DFT results

crystal, symmetry, system, method, remark, log10 of the diffusion coefficient in m²/s at 100 °C, log10 of the diffusion coefficient in m²/s at 400 °C, log10 of the diffusion coefficient in m²/s at 800 °C, "diffusion E_a (local Arrhenius slope, 400 °C) [eV]", log10 of the diffusion pre-exponential factor D_0 (m²/s) at 400 °C
TiSi₂, #70, "Hᵢ migration, no tunneling, with a the shortest axis and c the longest, in the slowest direction, along [100]", PBEsol + harmonic transition-state theory on rescaled r2SCAN geometries and vibrations, not checked against measurements, -12.8, -10.0, -8.7, 0.47, -6.5